Calculated properties

When W2Mo [P-3m1] is calculated with DFT (PBE), the density of states within about 0.2 eV of the Fermi level is 0.495 states/eV per atom and the mean Fermi velocity is 7.987 10⁵ m/s.
We ran PW91 on a (0001) slab of SnFe₃ (thickness: approx. 8 Å) and found that its density of states within about 0.2 eV of the Fermi level is 0.696 states/eV per atom, its spin polarisation near the Fermi level is -24.65 % and its largest spin moment on one atom is 2.356 μB.
When rhombohedral Fe₂O₃(0001) [R-3c] (6.6 Å slab) is calculated with DFT (PBEsol), the density of states within about 0.2 eV of the Fermi level is 0.761 states/eV per atom, the spin polarisation near the Fermi level is -96.10 % and the largest spin moment on one atom is 2.990 μB.
When a (100) film of Lu2Pd2In (about 8 Å thick (on the ordered crystal's own axes)) is calculated with DFT (PBEsol) (remark: doubtful), the density of states within about 0.2 eV of the Fermi level is 0.670 states/eV per atom.
When the (010) surface of TcO2 [P21/c] (7.1 Å film) is calculated with r2SCAN meta-GGA, the density of states within about 0.2 eV of the Fermi level is 0.557 states/eV per atom.
When tetragonal CuTi(1 1 0) [P4/mmm] (3.7 Å slab) is calculated with DFT-LDA, the density of states within about 0.2 eV of the Fermi level is 1.536 states/eV per atom.
When tetragonal SnSrP(1 0 0) [P4/nmm] (6.5 Å slab) is calculated with r2SCAN meta-GGA, the density of states within about 0.2 eV of the Fermi level is 0.246 states/eV per atom.
When a two-dimensional (2D) nanosheet of trigonal HfSTe [P3m1] (3-layer) is calculated with DFT-LDA, the density of states within about 0.2 eV of the Fermi level is 0.264 states/eV per atom.
When the (110) surface of B2 ScAg [Pm-3m] (12.2 Å film) is calculated with DFT (PBEsol), the density of states within about 0.2 eV of the Fermi level is 1.009 states/eV per atom.
We ran DFT (PBE) on trigonal CrMo₃N₄ [P-3m1] (remark: doubtful) and found that its density of states within about 0.2 eV of the Fermi level is 0.504 states/eV per atom, its shear modulus (Hill average) is 215.0 GPa, its Young's modulus (Hill average) is 534.5 GPa, its elastic constant C11 is 599.1 GPa, its elastic constant C12 is 197.2 GPa and its elastic constant C13 is 198.0 GPa.
We ran DFT (PBE) on a two-dimensional (2D) nanosheet of Janus PtSSe [P3m1] (3-layer) (remark: doubtful) and found that its density of states within about 0.2 eV of the Fermi level is 0.129 states/eV per atom.
We ran DFT (PBEsol) on orthorhombic NbZr₂CN₂(0 1 0) [Imm2] (9.0 Å slab) (remark: doubtful) and found that its density of states within about 0.2 eV of the Fermi level is 0.398 states/eV per atom.
When orthorhombic PdPtW(1 0 0) [Imm2] (5.5 Å slab) is calculated with r2SCAN meta-GGA, the density of states within about 0.2 eV of the Fermi level is 0.471 states/eV per atom.
We ran r2SCAN meta-GGA on PtNiSi2 [Pmn21] and found that its density of states within about 0.2 eV of the Fermi level is 0.271 states/eV per atom.
We ran DFT (PBE) on orthorhombic MnP(1 0 0) [Pnma] (5.2 Å slab) (remark: doubtful) and found that its density of states within about 0.2 eV of the Fermi level is 0.704 states/eV per atom.
We ran DFT (PBE) on the (010) surface of VGeO4 [Cmmm] (9.7 Å film) and found that its density of states within about 0.2 eV of the Fermi level is 0.315 states/eV per atom, its spin polarisation near the Fermi level is 90.85 % and its largest spin moment on one atom is 1.232 μB.
We ran DFT (PBE) on orthorhombic TiZrSi₂(1 0 0) [Pmn2₁] (7.5 Å slab) and found that its density of states within about 0.2 eV of the Fermi level is 0.602 states/eV per atom.
When the (110) surface of RuO2 [Pa-3] (6.8 Å film) is calculated with DFT (PBE), the density of states within about 0.2 eV of the Fermi level is 0.599 states/eV per atom.
When cubic AuPt₃ [Pm-3m] is calculated with DFT (PBEsol), the density of states within about 0.2 eV of the Fermi level is 1.113 states/eV per atom.
When tetragonal PbPd₂Y₂ [P4/mbm] is calculated with rev-vdW-DF2 (remark: doubtful), the density of states within about 0.2 eV of the Fermi level is 0.568 states/eV per atom.
When tetragonal PdFe₂Ru(1 1 0) [P4/mmm] (6.3 Å slab) is calculated with DFT (PBEsol) (remark: not the ground state; doubtful), the density of states within about 0.2 eV of the Fermi level is 1.482 states/eV per atom.
When tetragonal NiCoHfSi₂ [I-4m2] is calculated with DFT (PBEsol), the density of states within about 0.2 eV of the Fermi level is 0.740 states/eV per atom, the largest spin moment on one atom is 0.065 μB and the spin polarisation near the Fermi level is 5.41 %.
We ran DFT (PBEsol) on orthorhombic HfTi₂CN₂(0 1 0) [Immm] (4.4 Å slab) and found that its density of states within about 0.2 eV of the Fermi level is 0.443 states/eV per atom.
When rhombohedral GaCu₂Sr(11-20) [R-3m] (6.4 Å slab) is calculated with revPBE+D3(BJ), the density of states within about 0.2 eV of the Fermi level is 0.636 states/eV per atom.
When orthorhombic SnZnCu(1 1 0) [Fmmm] (6.8 Å slab) is calculated with DFT (PBE), the density of states within about 0.2 eV of the Fermi level is 0.264 states/eV per atom.
We ran vdW-DF-cx on orthorhombic Mo₄V(0 1 0) [Fmmm] (6.7 Å slab) and found that its density of states within about 0.2 eV of the Fermi level is 1.172 states/eV per atom.
When a (111) film of W (about 7 Å thick) is calculated with DFT-LDA, the density of states within about 0.2 eV of the Fermi level is 0.948 states/eV per atom.
When rhombohedral IrRu(11-20) [R-3m] (4.0 Å slab) is calculated with DFT (PBEsol), the density of states within about 0.2 eV of the Fermi level is 1.135 states/eV per atom.
We ran DFT (PBE) on the (100) surface of CoPtNi [Imm2] (6.6 Å film) and found that its density of states within about 0.2 eV of the Fermi level is 1.206 states/eV per atom, its spin polarisation near the Fermi level is -64.94 % and its largest spin moment on one atom is 2.044 μB.
When the (100) surface of MgZn [Pmmn] (9.3 Å film) is calculated with WC (remark: doubtful), the density of states within about 0.2 eV of the Fermi level is 0.323 states/eV per atom.
We ran r2SCAN+D3(BJ)-ATM on hexagonal ReB2 [P63/mmc] and found that its density of states within about 0.2 eV of the Fermi level is 0.201 states/eV per atom.
We ran WC on rock-salt TiC [Fm-3m] and found that its density of states within about 0.2 eV of the Fermi level is 0.151 states/eV per atom and its mean Fermi velocity is 5.607 10⁵ m/s.